Computed values

Within HSE06+SOC, hexagonal ordered Ga0.5Al0.5Te (#187) is found to have a undoped Seebeck coefficient with scattering by density of states (600 K) of 594 μV/K and a undoped Seebeck coefficient with scattering by density of states (900 K) of 375 μV/K.

AlCrSe3 (Pnma) (at 300 K) was studied in DFT-r2SCAN, where its lattice thermal conductivity (a) equals 6.4 W/(m K), its lattice thermal conductivity (b) equals 24 W/(m K) and its lattice thermal conductivity (c) equals 6.6 W/(m K).

Cu2InAlSeS3 (P1) was studied in DFT-r2SCAN, where its highest polar longitudinal frequency equals 447 cm-1.

Holes in CdZnTeSe (Cc) was studied in HSE06+SOC, where its Seebeck coefficient at 300 K (doping 1e+18 per cm³) equals 413 μV/K, its Seebeck coefficient at 300 K (doping 1e+19 per cm³) equals 232 μV/K, its Seebeck coefficient at 300 K (doping 1e+20 per cm³) equals 111 μV/K and its Seebeck coefficient at 300 K (doping 1e+21 per cm³) equals 36 μV/K.

monoclinic MgMnO(PO4) (#9) was studied in r2SCAN+U and HSE06, where its elastic constant (C44) equals 58.0 GPa, its elastic constant (C55) equals 64.9 GPa, its elastic constant (C66) equals 63.5 GPa, its elastic constant (C15) equals 18.3 GPa, its elastic constant (C25) equals 32.5 GPa and its elastic constant (C35) equals -17.2 GPa.

D022-TiGa3 was studied in DFT-r2SCAN, where its plasma energy (a) equals 5.0 eV and its plasma energy (c) equals 4.5 eV.

Within DFT-r2SCAN, ScOsGe (P-62m) is found to have a resistivity rise at 300 K of 0.36 % per K, a resistivity at 77 K of 14 μΩ cm, a resistivity of 8nm wire along best of three axes at 300 K of 41 μΩ cm, a current weighted mean free path at 300 K of 4.2 nm, a Drude lifetime at 300 K of 8.1 fs and an electronic thermal conductivity by Wiedemann Franz at 300 K of 7.9 W/(m K).

Within r2SCAN+rVV10, monoclinic PSe (#14) (300 K) is found to have a median speed (heat carriers along the worst direction) of 0.85 km/s and a median lifetime (heat carriers along the worst direction) of 12 ps.

Within r2SCAN+rVV10, Ba2MnHfSe5 (Cmc21) (at 300 K) is found to have a median speed (heat carriers along the worst direction) of 1.2 km/s and a median lifetime (heat carriers along the worst direction) of 21 ps.

CaMg14NiO16 (Pmmm) (at 600 K) was studied in r2SCAN+U, where its lattice thermal conductivity within one 100 nm grain (a) equals 7.0 W/(m K), its lattice thermal conductivity within one 100 nm grain (b) equals 6.6 W/(m K) and its lattice thermal conductivity within one 100 nm grain (c) equals 6.7 W/(m K).

Within r2SCAN+SOC, n-type conduction in tetragonal ZnIn2SnP4 (#121) is found to have a highest power factor over relaxation time (300 K) of 4.0 ×10¹⁰ W/(m K² s), a highest power factor over relaxation time (600 K) of 16 ×10¹⁰ W/(m K² s) and a highest power factor over relaxation time (900 K) of 38 ×10¹⁰ W/(m K² s).

Within r2SCAN+U, monoclinic BaCuFeF7 (#9) (300 K) is found to have a lattice thermal conductivity of 1.4 W/(m K), an isotopically pure lattice thermal conductivity of 1.4 W/(m K), a lattice thermal conductivity in 100 nm grains of 1.2 W/(m K), a lattice thermal diffusivity of 0.51 mm²/s, an isochoric heat capacity of 2.71 MJ/(m³ K) and a heat capacity weighted anharmonic linewidth percent of frequency of 5.4.